First-principles data

brownmillerite dicalcium aluminate, at 4 GPa / r2SCAN / calculated lowest direct bandgap: 4.383 eV
tetragonal Mg3Cd2ZnTe6 (P-4m2, no. 115) / HSE06 / calculated lowest direct bandgap: 2.334 eV / hole effective mass (harmonic mean over directions): 0.331 m0
trigonal GeBi2Sb2Te7 (P-3m1, no. 164) / GW (G0W0@r2SCAN) / calculated lowest direct bandgap: 0.720 eV
SrSn3Ti4O12 (Amm2), -1% uniaxial strain along [010] / M06-SX / calculated lowest direct bandgap: 2.835 eV
tetragonal Fr2NaLiSe2 (P-4m2, no. 115), +3% uniaxial strain along [100] / HSE06 / calculated lowest direct bandgap: 2.716 eV / median optical transition energy E_med: 6.438 eV / strain energy E_s: 1.862 meV/atom / uniaxial stress σ (positive in tension): 0.652 GPa
orthorhombic Al5As3Se3 (Pmm2, no. 25) / HSE06 / calculated lowest direct bandgap: 2.114 eV / hole effective mass (harmonic mean over directions): 0.965 m0
triclinic Mg2Cd4Se5S (P1, no. 1) / HSE06 / calculated lowest direct bandgap: 2.162 eV / hole effective mass (harmonic mean over directions): 0.376 m0
HfGeSeTe3 (Cmc21), at 4 GPa / WC (remark: doubtful: the gap is so narrow that the bands may be crossed or inverted) / calculated lowest direct bandgap: 0.194 eV
monoclinic Rb2Al2Se3S (Pm, no. 6) / TPSSh / calculated lowest direct bandgap: 3.999 eV / median optical transition energy E_med: 7.503 eV
In4BP5 (I-4m2) / HSE06 / calculated lowest direct bandgap: 0.962 eV
orthorhombic aluminum selenide (Pna21, no. 33) / PBE0 / calculated lowest direct bandgap: 2.540 eV; vs expt.: Al2Se3 (defect wurtzite, P63mc): band gap 3.1 eV (300 K)
trigonal In2Al2STe3 (P3m1, no. 156), +2% biaxial strain in the (0001) plane, other dimensions held / r2SCANh / calculated lowest direct bandgap: 1.142 eV
orthorhombic Sc2S2Te (Immm, no. 71), +1.5% biaxial strain in the (001) plane / HSE06 / calculated lowest direct bandgap: 2.137 eV / hole effective mass (harmonic mean over directions): 0.298 m0 / strain energy E_s: 4.474 meV/atom / avg. in-plane stress (+ = tension): 1.945 GPa
hexagonal Hf2N2Se (P63/mmc, no. 194), -0.8% biaxial strain in the (0001) plane / DD-PBE0 / calculated lowest direct bandgap: 2.584 eV
orthorhombic Sn2SeTe (Pmn21, no. 31), +2.4% uniaxial strain along [100], other dimensions held / rev-vdW-DF2 / calculated lowest direct bandgap: 0.603 eV
orthorhombic C13H16Ru (P212121, no. 19), at 2 GPa / HSE06+D3 / calculated lowest direct bandgap: 4.250 eV
trigonal Li2Ti7Nb6O30 (P3, no. 143), -3% uniaxial strain along [1-100] / HSE06 / calculated lowest direct bandgap: 4.045 eV / strain energy E_s: 5.255 meV/atom / uniaxial stress σ (positive in tension): -5.099 GPa
chalcopyrite copper gallium diselenide, +1.6% biaxial strain in the (110) plane / PBE0 / calculated lowest direct bandgap: 1.881 eV / median optical transition energy E_med: 6.140 eV; vs expt.: unstrained CuGaSe2 (I-42d): band gap 1.68 eV (bulk)
orthorhombic Cd3Hg2S5 (Imm2, no. 44), +1.5% biaxial strain in the (001) plane / LDA / calculated lowest direct bandgap: 0.241 eV
monoclinic C5H4N2O2 (P21/m, no. 11), at 2 GPa / DD-r2SCANH / calculated lowest direct bandgap: 5.923 eV
ilmenite-type magnesium metasilicate, +3% biaxial strain in the (11-20) plane / HSE06 / calculated lowest direct bandgap: 7.590 eV / median optical transition energy E_med: 15.11 eV / strain energy E_s: 19.20 meV/atom / avg. in-plane stress (+ = tension): 11.50 GPa; vs expt.: unstrained MgSiO3 (enstatite, Pbca): band gap 8.8 eV (300 K, normal-incidence specular reflectance)
orthorhombic Cs2SeS2 (Cmc21, no. 36) / HSE06 / calculated lowest direct bandgap: 2.235 eV / hole effective mass (harmonic mean over directions): 3.696 m0
trigonal Sr3Mg2Ag2Bi4 (P-3m1, no. 164), -2.4% biaxial strain in the (0001) plane / SCAN0 / calculated lowest direct bandgap: 0.948 eV
trigonal CdPb3Zn4Se8 (P3m1, no. 156) / CAM-B3LYP+SOC / calculated lowest direct bandgap: 2.723 eV
orthorhombic Nb2Se5 (Pmmn, no. 59) / mBEEF / calculated lowest direct bandgap: 0.785 eV
monoclinic HfZrTi2S4Se4 (C2/m, no. 12) / HISS / calculated lowest direct bandgap: 0.824 eV
rhombohedral In6AlSb7 (R3m, no. 160), +1.5% uniaxial strain along [1-100] / HSE06 / calculated lowest direct bandgap: 0.410 eV
orthorhombic aluminum tetraoxycarbide (Cmc21, no. 36), +2.25% shear strain between [010] and [100] / GW (G0W0@r2SCAN) / calculated lowest direct bandgap: 6.209 eV / median optical transition energy E_med: 11.72 eV
orthorhombic TlPbBr3 (Pnma, no. 62) / LAK / calculated lowest direct bandgap: 3.297 eV
monoclinic Cu2HgZrS2Te2 (C2, no. 5) / HSE06 / calculated lowest direct bandgap: 1.137 eV
tetragonal LaAgF4 (P4/mmm, no. 123) / HSE06 / calculated lowest direct bandgap: 4.875 eV
monoclinic Rb2LaLuTe4 (P2/m, no. 10) / HSE06 / calculated lowest direct bandgap: 2.131 eV / hole effective mass (harmonic mean over directions): 0.388 m0